DFT results

AlTiN2 (I4_1/amd), F_i migration, in its stable configuration F displaces N and occupies its site, along [001], where diffusion is fastest, F2 pressure of 1 bar, dilute limit assumed, compound formation neglected by r2SCAN + harmonic transition-state theory (remark: not checked against measurements; reaching this path from the most stable site may cost more) → log₁₀ of the permeability Φ (atoms m⁻¹ s⁻¹) at 100 °C -20.4, log₁₀ of the permeability Φ (atoms m⁻¹ s⁻¹) at 400 °C -3.3, log₁₀ of the permeability Φ (atoms m⁻¹ s⁻¹) at 800 °C 4.6
ScAl3 (Pm-3m), Ni substituting for Sc at the (111) superlattice intrinsic stacking fault (SISF), displacement vector 1/3[-1-12] by PBEsol on r2SCAN geometries (remark: not checked against measurements; the reference site may not be converged; a lower structure may be missing) → E_seg at the site nearest the fault plane, negative for binding -0.428 eV
H2O adsorbed on zinc-blende ZnS(110), with one H2S for each top Zn, a third of them split into SH and H, not dissociated, surface concentration 0.82E14 cm-2 by rev-vdW-DF2//r2SCAN+rVV10 (remark: not checked against measurements; the surface is metastable, as it has a lower form) → adsorption energy (negative if bound) -0.47 eV
Si(111) whose top-layer Si atoms each carry one H, etch step (*Si)3SiH + H2O(g) + H2O(g) → (*Si)2SiH(OH) + *SiH + H2O(g) (H2O breaking the Si-Si back bond, with a second H2O as the proton's relay), 1.15 nm² surface cell by r2SCAN+rVV10 (remark: this method missed its lab check on barriers) → intrinsic activation energy (relative to the adsorbed reactant) 2.23 eV, E_TS relative to the separated reactants 1.74 eV, energy barrier of the back reaction from the adsorbed products 2.01 eV
gaseous RhCp(PH3)⁺, doublet, cation of: (cyclopentadienyl)(phosphine)rhodium by ωB97X-D3(BJ) → shortest distance from the central rhodium atom to a ligand carbon atom 2.138 Å, maximum centre-to-ligand Rh–C distance 2.248 Å, R_Rh–P 2.303 Å, ∠(Cp_cent–Rh–P) 130 deg
gas-phase reaction Al(CH3CH(CH3)O)(N(CH3)2)2 → Al(CH3CH(CH2)O)(N(CH3)2) + HN(CH3)2 by transition-state theory on r2SCAN-D4//PBE0-D3(BJ) with Lindemann falloff (remark: the same calculation in ωB97M-V missed its lab check on main-group rates; the saddle lies below the separated products) → log10 of the pressure-dependent rate constant in s⁻¹ at 300 °C and 100 Pa of N2 -1.2
CaAl2 (Fd-3m), O_i defect by DFT-r2SCAN → relaxation volume V_rel calculated with a supercell of 192 lattice sites 7.8 Å3, minimum interatomic distance between the defect atom and Al 1.82 Å, Bader net charge of the oxygen atom forming the defect -1.77 e
TaN (P-6m2), WC structure, sheared on the (11-22) plane in the [-1-123] direction, all other stresses zero by DFT-r2SCAN → strain perpendicular to the slip plane at a shear strain of 1.4% -0.1 %, strain perpendicular to the slip plane at a shear strain of 3.5% -0.1 %, strain perpendicular to the slip plane at a shear strain of 7% -0.1 %, strain perpendicular to the slip plane at a shear strain of 10.5% 0.1 %, strain perpendicular to the slip plane at a shear strain of 14% 0.6 %, strain perpendicular to the slip plane at a shear strain of 17.5% 1.3 %
TiN(111), with a full layer of F in the places of the next N, MoF6 adsorbed, 0.93 nm² cell by optB88-vdW//r2SCAN+rVV10 (remark: not checked against measurements; includes a rearrangement of the surface) → molecular ΔE_ads (negative for binding) -1.76 eV
GaNi2Sc (Fm-3m), geometry optimized at the r²SCAN level by r2SCAN+SOC + Boltzmann transport with a constant mean free path (remark: the same calculation in r2SCAN missed its lab check) → ordinary Hall coefficient for ω_cτ ≪ 1 at 295 K (R_H < 0 for electrons) 1.11 ×10⁻¹⁰ m³/C
AlMo3 (Pm-3n), Vac_Al defect by PBEsol + transition-state theory with r2SCAN vibrations (remark: the same calculation in r2SCAN missed its lab check on diffusion in compounds) → log10 D_d (D_d in cm²/s, diffusivity of the defect itself, T = 300 °C) -34.0
the gas-phase dissociative ionization e⁻ + PdCl2(PMe3) → PdCl2⁺ + PMe3 + 2 e⁻ by PBE0-D3(BJ)//ωB97X-D3(BJ) (remark: not checked against measurements) → thermochemical threshold at 0 K 13.42 eV